Compound	Space group	Case	Functional	Remark	Result
Cd3 Mg2 Se2 Te3	Cm, no. 8	neutral interstitial Li atom, 30 atoms per supercell, pure elements as reference	DFT-PBEsol	doubtful	formation energy 0.09 eV
Mo3 Se8 Ti1	Pmm2, no. 25	neutral Ti-on-Mo antisite (site 3 of 3), 48 atoms per supercell, pure elements as reference	DFT (LDA)	doubtful: it includes the strain energy of another functional's geometry	formation energy -0.67 eV
Pt2 Se8 Sn1 Ti1	-	sheet	DFT-r2SCAN	-	electron affinity 4.89 eV
As4 Cd2 Si1 Sn1	I4̄2m, no. 121	substitutional Ag impurity at the Cd site, site fraction 1/8	mBEEF	-	density of states within about 0.4 eV of the Fermi level 0.192 states/eV per atom
Au1 Ni1 Rh1 Zn3 Zr3	P3, no. 143	neutral Au-on-Zn antisite, 27 atoms per supercell, pure elements as reference	DFT-r2SCAN	-	formation energy -0.01 eV
Be1 Mn1 Se2	P4̄m2, no. 115	-	HSE03	-	computed band gap 1.77 eV
Ag1 B1 Se2	I4̄2d, no. 122	(110) facet, 6.0 Å thick film	DFT-r2SCAN	-	ionization potential 5.69 eV
Ga1 Ni2 Ti1	P4/mmm, no. 123	(110) facet, 8.5 Å thick film	HSE12+SOC	-	work function 4.32 eV